Computed values

Within ωB97M-V//ωB97X-D3(BJ), the gas-phase dissociation InH2(iPr)⁻ → InH2⁻ + iPr (remark: not checked against measurements) is found to have a dissociation energy at 0 K of 1.44 eV. the gas-phase dissociation SbCl2(NMe2)⁺ → SbCl2⁺ + NMe2 was studied in ωB97M-V//ωB97X-D3(BJ) (remark: not checked against measurements), where its dissociation energy at 0 K equals 2.57 eV. Within ωB97M-V//ωB97X-D3(BJ), the gas-phase dissociation IrMe(CO)3⁺ → IrMe(CO)2 + CO⁺ (remark: not checked against measurements) is found to have a dissociation energy at 0 K of 7.79 eV. bond cleavage in the gas-phase Mg(NH₂) anion yielding neutral Mg and the NH₂ anion was studied in ωB97M-V//ωB97X-D3(BJ) (remark: not checked against measurements), where its dissociation energy at 0 K equals 2.14 eV. Within ωB97M-V//ωB97X-D3(BJ), the gas-phase dissociation Te(iPr)Cl⁻ → Te(iPr)⁻ + Cl (remark: not checked against measurements) is found to have a dissociation energy at 0 K of 2.46 eV. Within ωB97M-V//ωB97X-D3(BJ), the gas-phase dissociation W(NtBu)2(NMe2)⁻ → W(NtBu)(NMe2)⁻ + NtBu (remark: not checked against measurements; a ground state's spin is unsure) is found to have a dissociation energy at 0 K of 5.84 eV. the gas-phase dissociation AlCl2(NEtMe)⁺ → AlCl(NEtMe) + Cl⁺ was studied in ωB97M-V//ωB97X-D3(BJ) (remark: not checked against measurements), where its dissociation energy at 0 K equals 9.92 eV. the gas-phase dissociation AlMe2(NEt2)⁻ → AlMe(NEt2) + CH3⁻ was studied in ωB97M-V//ωB97X-D3(BJ) (remark: not checked against measurements; the ion is at best metastable), where its dissociation energy at 0 K equals 3.32 eV. Within ωB97M-V//ωB97X-D3(BJ), the gas-phase dissociation RuMeCl2⁻ → RuCl2 + CH3⁻ (remark: not checked against measurements) is found to have a dissociation energy at 0 K of 4.44 eV. Within ωB97M-V//ωB97X-D3(BJ), the gas-phase dissociation GeMe3Cl⁺ → GeMe2Cl⁺ + CH3 (remark: not checked against measurements) is found to have a dissociation energy at 0 K of 0.77 eV. Within ωB97M-V//ωB97X-D3(BJ), the gas-phase dissociation SiCl3(O2CH)⁺ → SiCl3 + O2CH⁺ (rearranged) (remark: not checked against measurements) is found to have a dissociation energy at 0 K of 1.98 eV. Within ωB97M-V//ωB97X-D3(BJ), the gas-phase dissociation InMe3⁻ → InMe2 + CH3⁻ (remark: not checked against measurements) is found to have a dissociation energy at 0 K of 2.89 eV. Within ωB97M-V//ωB97X-D3(BJ), the gas-phase dissociation RuHCl⁻ → RuCl⁻ + H (remark: not checked against measurements) is found to have a dissociation energy at 0 K of 3.37 eV. Within ωB97M-V//ωB97X-D3(BJ), the gas-phase dissociation SeH(OMe)⁺ → SeH⁺ + OCH3 (remark: not checked against measurements) is found to have a dissociation energy at 0 K of 3.16 eV. Within ωB97M-V//ωB97X-D3(BJ), the gas-phase dissociation 4-MeOC6H4NH2⁻ (in loosely held pieces) → C6H6N (SMILES Nc1cc[c]cc1) + OCH3⁻ (parent molecule: 4-methoxyaniline) (remark: not checked against measurements; the ion is at best metastable) is found to have a dissociation energy at 0 K of 2.25 eV. the dissociation of gaseous HNiPr₂⁺ into isomerized NiPr₂⁺ and atomic H (parent molecule: diisopropylamine) was studied in ωB97M-V//ωB97X-D3(BJ) (remark: not checked against measurements), where its dissociation energy at 0 K equals 1.32 eV. the gas-phase reaction GeI₄⁻ → GeI₃⁻ + I was studied in ωB97M-V//ωB97X-D3(BJ) (remark: not checked against measurements), where its dissociation energy at 0 K equals 1.05 eV. Within ωB97M-V//ωB97X-D3(BJ), the gas-phase dissociation TaF4(OSiMe3)⁻ → TaF4 + OSiMe3⁻ (remark: not checked against measurements) is found to have a dissociation energy at 0 K of 3.35 eV. the gas-phase reaction NiCl₂(C₂H₄)⁻ → NiCl(C₂H₄)⁻ + Cl was studied in ωB97M-V//ωB97X-D3(BJ) (remark: not checked against measurements; unsure, as CCSD(T) disagrees; the double hybrid and the other functionals disagree), where its dissociation energy at 0 K equals 4.16 eV. Within ωB97M-V//ωB97X-D3(BJ), the gas-phase reaction SbOBr⁻ → SbO⁻ + Br (remark: not checked against measurements) is found to have a dissociation energy at 0 K of 3.28 eV. the gas-phase dissociation H2O2⁺ → HO2⁺ + H (parent molecule: hydrogen peroxide) was studied in ωB97M-V//ωB97X-D3(BJ) (remark: not checked against measurements), where its dissociation energy at 0 K equals 4.36 eV. Within ωB97M-V//ωB97X-D3(BJ), the gas-phase dissociation GaMe2(CF3)⁻ → GaMe2 + CF3⁻ (remark: not checked against measurements) is found to have a dissociation energy at 0 K of 2.10 eV. Within ωB97M-V//ωB97X-D3(BJ), the cleavage of an isolated Pd(CO)⁻ ion into Pd⁻ and neutral CO (remark: not checked against measurements) is found to have a dissociation energy at 0 K of 1.58 eV. the gas-phase dissociation ZrHF3⁻ → ZrF3⁻ + H was studied in ωB97M-V//ωB97X-D3(BJ) (remark: not checked against measurements), where its dissociation energy at 0 K equals 2.68 eV. the gas-phase dissociation Zn(dmae)2⁻ → Zn(dmae) + dmae⁻ (dmae: 2-dimethylaminoethoxo) was studied in ωB97M-V//ωB97X-D3(BJ) (remark: not checked against measurements; the ion is at best metastable; a dipole-bound anion wouldn't show in this basis), where its dissociation energy at 0 K equals 2.02 eV. the gas-phase dissociation FeCp(CO)2⁺ → Fe(CO)2 + Cp⁺ was studied in ωB97M-V//ωB97X-D3(BJ) (remark: not checked against measurements), where its dissociation energy at 0 K equals 5.33 eV. Within ωB97M-V//ωB97X-D3(BJ), the gas-phase dissociation InMe(OH)2⁺ → InMe(OH)⁺ + OH (remark: not checked against measurements) is found to have a dissociation energy at 0 K of 0.86 eV. Within ωB97M-V//ωB97X-D3(BJ), the reaction NiI⁻(g) → Ni(g) + I⁻(g) (remark: not checked against measurements; the double hybrid and the other functionals disagree; a ground state's spin is unsure) is found to have a dissociation energy at 0 K of 1.38 eV. Within ωB97M-V//ωB97X-D3(BJ), the gas-phase fragmentation of precursor ion RuI₂(CO)₂⁺ to product ion RuI₂(CO)⁺ and neutral CO (remark: not checked against measurements; a ground state's spin is unsure) is found to have a dissociation energy at 0 K of 1.73 eV. the gas-phase dissociation Mg(vinyl)Cl⁺ → MgCl + C2H3⁺ was studied in ωB97M-V//ωB97X-D3(BJ) (remark: not checked against measurements), where its dissociation energy at 0 K equals 2.58 eV. the gas-phase dissociation SiH2Et⁺ → SiH2 + C2H5⁺ was studied in ωB97M-V//ωB97X-D3(BJ) (remark: not checked against measurements), where its dissociation energy at 0 K equals 3.54 eV. the gas-phase dissociation AlH(nPr)⁻ → AlH + nPr⁻ was studied in ωB97M-V//ωB97X-D3(BJ) (remark: not checked against measurements), where its dissociation energy at 0 K equals 2.75 eV.